DFT results

r2SCAN run on zinc-blende SiGe, O_{i}-B_{Ge} complex, an ordered alloy, charge -1, Cs symmetry, local vibrational mode: the 4th highest of 11 finished: harmonic vibrational frequency shift on substituting ¹⁰B for the defect's ¹¹B = 23.1 1/cm, Δω_harm (²⁸Si→³⁰Si, one Si at 2.11 Å from defect B) = -2.0 1/cm